First-principles data

compound & system & theory & remark & ¹⁷O CQ [MHz] \\
\hline
m-hafnia & Nb-Sr pair (Nb(Hf)–Sr(Hf)), charge -2, spin 1/2, about C1 symmetry, nucleus: O with 1 Hf at 1.98 Å, 1 Nb at 1.99 Å and 1 Sr at 2.43 Å, 1.99 Å from the atom with the most spin & PBEsol on HSE06 geometries & the sign means little, as η is near 1 & 1.71 \\